DFT results

crystal	functional	remark	ΔH‡ (298 K, singlet path, vs. separated reactants) [kJ mol⁻¹]
gas-phase reaction Hf(CH3O)2Cl2 + CH3OH → Hf(CH3O)3Cl + HCl	r²SCAN-D4//ωB97X-D3(BJ)	the same calculation in ωB97M-V missed its lab check on activation energies; the saddle lies below the separated products	3.2